{"compound": "CsAuC2", "space_group": "P4/mmm", "method": "optB88-vdW", "remark": "doubtful: it includes the strain energy of another functional's geometry", "formation energy per atom [eV atom⁻¹]": 0.06}
{"compound": "TiV2NbO8", "space_group": "Cmm2", "system": "W substituting for Nb, 1 in 4", "method": "HSEsol", "total magnetization of the cell [μ_B]": 13, "maximum atom-resolved spin moment [μ_B]": 1.587}
{"compound": "monoclinic ordered Mg0.75Zn0.25Pt", "space_group": "#12", "method": "HSE06", "density of states within about 0.4 eV of the Fermi energy [states/eV per atom]": 0.196}
{"compound": "tetragonal Ir5Sc2P2", "space_group": "#123", "system": "Ag at the Ir position (14-fold site), substitution level 1/20", "method": "r²SCAN+SOC", "density of states within about 0.4 eV of the Fermi energy [states/eV per atom]": 0.309}
{"compound": "Ag2GeS3", "space_group": "P21/c", "system": "(010) surface, 9.7 Å film", "method": "LDA", "electron affinity (EA) [eV]": 4.45}
{"compound": "hexagonal Al3AgTa2", "space_group": "#194", "method": "SevenNet-0 (machine-learned potential)", "cell volume per atom [A^3/atom]": 16.2}
{"compound": "tetragonal W4YO12", "space_group": "#139", "system": "neutral W interstitial, 34-atom cell, μi = μi(pure element)", "method": "PBEsol", "defect formation energy [eV]": 4.72}
{"compound": "Li4CuNBr2", "space_group": "Immm", "system": "(100) surface, 9.1 Å film", "method": "r²SCAN+D4", "surface energy [J/m^2]": 0.89}
{"compound": "orthorhombic ordered InP0.8Sb0.2 (100)", "space_group": "#44", "system": "film 8.5 angstroms in thickness", "method": "PBEsol", "electron affinity (EA) [eV]": 3.94}
{"compound": "monoclinic ordered YSc0.5Ga0.5N2", "space_group": "#12", "system": "neutral Y interstitial, 32-atom host supercell", "method": "r2SCAN", "computed maximum gap around the Fermi energy [eV]": 1.142, "computed gap between the highest occupied and lowest unoccupied levels [eV]": 0.000}
{"compound": "monoclinic Zn8CuHf3", "space_group": "#8", "system": "neutral interstitial N atom, 36-atom host supercell", "method": "r2SCAN", "greatest distance moved by any host atom [angstrom]": 0.403}
{"compound": "orthorhombic GaFe2B2", "space_group": "#65", "method": "PBEsol", "cell volume per atom [A^3/atom]": 9.0}
{"compound": "LaYGa2", "space_group": "P4/mmm", "system": "Cd substituting for Ga, 1 in 16", "method": "SOGGA", "density of states within about 0.4 eV of the Fermi energy [states/eV per atom]": 0.588}
{"compound": "KTaO3", "space_group": "Pm-3m", "measured": "band gap 3.57 eV (cubic perovskite, electroreflectance)", "method": "PBEsol", "computed maximum gap around the Fermi energy [eV]": 2.082, "computed gap between the highest occupied and lowest unoccupied levels [eV]": 2.082}
{"compound": "tetragonal AlFe2 (100)", "space_group": "#139", "system": "film 4.3 angstroms in thickness", "method": "HSE06", "density of states within about 0.2 eV of the Fermi energy [states/eV per atom]": 0.304, "spin polarization near the Fermi level [%]": 27.68, "maximum atom-resolved spin moment [μ_B]": 3.094}
{"compound": "monoclinic ordered Sr0.5Ca0.5PbTe2", "space_group": "#10", "method": "HISS+SOC", "computed maximum gap around the Fermi energy [eV]": 1.358, "computed gap between the highest occupied and lowest unoccupied levels [eV]": 1.358}